First-principles data

monoclinic As1 Nb1 P3 W1 (Cm, No. 8), +2.4% biaxial strain in the (001) plane, other dimensions held; PBE; density of states N(E) averaged over approximately EF ± 0.2 eV: 0.453 states/eV per atom
Hf3Zr3TiN7 (I4mm); PET-MAD-S 1.6 (machine-learned potential); single-crystal elastic constant C44: 95.66 GPa; Poisson's ratio from the Hill-averaged bulk and shear moduli: 0.252; aggregate compressional wave velocity VP: 6.402 km s⁻¹; polycrystalline transverse sound velocity: 3.686 km s⁻¹; elastic-constant Debye temperature TD: 538.0 K
monoclinic O4 Si1 Sn1 (P2₁/c, No. 14); PBEsol; wavenumber of the lowest-lying optical phonon at the Brillouin zone centre (negative if imaginary): 137.6 1/cm; average ε∞: 4.066; directionally averaged long-wavelength refractive index: 2.017
hexagonal Fe6 Ge3 Lu1 Si3 (P6̄m2, No. 187), +2.4% uniaxial strain along [0001]; vdW-DF-C09; magnetization M: 0.6 μB per atom